Computed values

BEEF-vdW predicts that a (001)-cut slab of ordered Ba0.5Sr0.5 (film thickness ~10 Å) has a vacuum work function of 2.60 eV.

hybrid DFT (HSE06) predicts that a (001)-oriented intermetallic V3Ru surface [Cmcm] (film thickness 6.3 Å) has a vacuum work function of 4.75 eV.